DFT results

cubic RhMn(110) slab [Pm-3m], film thickness 8.5 Å
functional: PBEsol
electronic density of states near the Fermi level (within about 0.2 eV): 1.050 states/eV per atom
spin polarization near EF: 37.94 %
largest single-site spin moment (m_max): 3.625 μB

rock-salt ThN(001) slab [Fm-3m], film thickness 10.2 Å
functional: PBEsol
electronic density of states near the Fermi level (within about 0.2 eV): 0.554 states/eV per atom

L10 CuAu(110) slab [P4/mmm], film thickness 8.0 Å
functional: WC
remark: doubtful
electronic density of states near the Fermi level (within about 0.2 eV): 0.221 states/eV per atom

CoPdGe2 [P21], (001) surface, 4.9 Å film
functional: PBEsol
electronic density of states near the Fermi level (within about 0.2 eV): 0.707 states/eV per atom

trigonal InBP2 [P3m1]
functional: PBEsol
electronic density of states near the Fermi level (within about 0.2 eV): 0.118 states/eV per atom

cubic CdO(001) slab [Fm-3m], film thickness 7.2 Å
functional: optB86b-vdW
electronic density of states near the Fermi level (within about 0.2 eV): 0.075 states/eV per atom

monoclinic IrRu(100) slab [C2/m], film thickness 8.8 Å
functional: revPBE
electronic density of states near the Fermi level (within about 0.2 eV): 1.214 states/eV per atom

tetragonal Al2Co(001) slab [I4/mmm], film thickness 8.3 Å
functional: r2SCAN
electronic density of states near the Fermi level (within about 0.2 eV): 1.022 states/eV per atom

monoclinic Pd2GeSi [P2_1/m]
functional: PBEsol
electronic density of states near the Fermi level (within about 0.2 eV): 0.286 states/eV per atom

ZrTiN2 [R-3m], (11-20) surface, 6.2 Å film
functional: LDA
remark: doubtful
electronic density of states near the Fermi level (within about 0.2 eV): 0.506 states/eV per atom

orthorhombic Al2NiPt(100) slab [Pmn2_1], film thickness 6.2 Å
functional: LDA
electronic density of states near the Fermi level (within about 0.2 eV): 0.396 states/eV per atom

AlAu, (100)-oriented film, roughly 13 angstroms thick
functional: PBE
electronic density of states near the Fermi level (within about 0.2 eV): 0.273 states/eV per atom

fluorite-type Al2Pt [Fm-3m]
functional: rSCAN
electronic density of states near the Fermi level (within about 0.2 eV): 0.378 states/eV per atom
Fermi-surface average of vF: 10.37 10⁵ m/s

AlB2-type ZrB2 [P6/mmm]
functional: r2SCAN
electronic density of states near the Fermi level (within about 0.2 eV): 0.102 states/eV per atom

C54 TiSi2(100) slab, film thickness 7.1 Å
functional: PBEsol
electronic density of states near the Fermi level (within about 0.2 eV): 0.634 states/eV per atom

tetragonal Heusler Rh2FeSb(100) slab, film thickness 4.0 Å
functional: PBE
electronic density of states near the Fermi level (within about 0.2 eV): 1.171 states/eV per atom
spin polarization near EF: -17.09 %
largest single-site spin moment (m_max): 2.946 μB

bcc Ta(111) slab, film thickness 10.5 Å
functional: PBE
electronic density of states near the Fermi level (within about 0.2 eV): 1.159 states/eV per atom

1T-TiSe2
functional: PBE+D3(BJ)
electronic density of states near the Fermi level (within about 0.2 eV): 0.314 states/eV per atom
Fermi-surface average of vF: 4.193 10⁵ m/s

orthorhombic PdPtGeSi(010) slab [Pmc2_1], film thickness 6.2 Å
functional: PBE
electronic density of states near the Fermi level (within about 0.2 eV): 0.531 states/eV per atom

tetragonal Mo3B2 [P4/mbm]
functional: LDA
electronic density of states near the Fermi level (within about 0.2 eV): 0.545 states/eV per atom

trigonal ZnCu5 [P-3m1]
functional: PBEsol
electronic density of states near the Fermi level (within about 0.2 eV): 0.298 states/eV per atom

body-centered cubic Nb
functional: revPBE
electronic density of states near the Fermi level (within about 0.2 eV): 1.551 states/eV per atom
Fermi-surface average of vF: 5.503 10⁵ m/s

NaCl-type YSb(110) slab, film thickness 6.5 Å
functional: PBEsol
electronic density of states near the Fermi level (within about 0.2 eV): 0.452 states/eV per atom

ferrite (Fe), (001)-oriented surface, film thickness 14.2 Å
functional: r2SCAN
electronic density of states near the Fermi level (within about 0.2 eV): 0.657 states/eV per atom
spin polarization near EF: -64.62 %
largest single-site spin moment (m_max): 3.145 μB

hexagonal AgCo(11-20) slab [P-6m2], film thickness 5.4 Å
functional: LDA
electronic density of states near the Fermi level (within about 0.2 eV): 1.392 states/eV per atom
spin polarization near EF: -73.28 %
largest single-site spin moment (m_max): 1.823 μB

monoclinic Re2SiGe(100) slab [P2_1], film thickness 9.7 Å
functional: PBE
electronic density of states near the Fermi level (within about 0.2 eV): 0.705 states/eV per atom

MgIn5, (10-10) film, about 10 Å thick ({11-20} on the underlying hexagonal axes), with Al for the outermost In
functional: PBE
remark: doubtful
electronic density of states near the Fermi level (within about 0.2 eV): 0.392 states/eV per atom

D023 HfAl3 [I4/mmm], (100) surface, 10.0 Å film
functional: PBEsol
electronic density of states near the Fermi level (within about 0.2 eV): 0.412 states/eV per atom

tetragonal CuNi2Co [P4mm]
functional: LDA
electronic density of states near the Fermi level (within about 0.2 eV): 1.131 states/eV per atom
Fermi-surface average of vF: 2.515 10⁵ m/s
spin polarization near EF: -64.90 %
largest single-site spin moment (m_max): 1.607 μB

monoclinic Ni4Co(001) slab [C2/m], film thickness 15.7 Å
functional: WC
electronic density of states near the Fermi level (within about 0.2 eV): 1.426 states/eV per atom
spin polarization near EF: -76.85 %
largest single-site spin moment (m_max): 1.703 μB

tetragonal NbSiAs(100) slab [P4/nmm], film thickness 8.8 Å
functional: PBE+SOC
electronic density of states near the Fermi level (within about 0.2 eV): 0.507 states/eV per atom

orthorhombic SnCoSc(110) slab [Fmmm], film thickness 6.8 Å
functional: PBE
electronic density of states near the Fermi level (within about 0.2 eV): 0.862 states/eV per atom